At the DFT-r2SCAN level, LiCoN [Pnma] shows a shear modulus of 45 GPa and an E of 110 GPa.
According to DFT-r2SCAN, trigonal Ca3Ru [P-3m1] has a magnetic moment per atom of 0.0 μ_B/atom.